First-principles data

[DFT-r2SCAN] silicon carbide (No. 186), interstitial H at the C core of the basal 90° Shockley partial, 4H polytype, Burgers vector 1/3⟨1-100⟩, line along ⟨11-20⟩, glide plane (0001), core structure: glide set, with the double-period reconstruction, one defect per 12.3 Å of line: nearest-neighbor distance of H at the dislocation core, charge state 0 = 1.09 Å, Löwdin Q(H), core site, charge state 0 = 0.17 e, Hirshfeld magnetic moment of H at the dislocation core in charge state 0 = 0.02 Bohr magnetons, distance from the dislocation core center to the most stable site, q = 0 = 1.4 Å, excess Voronoi cell volume in the defect-free core at its preferred segregation site (charge state 0) = -0.9 %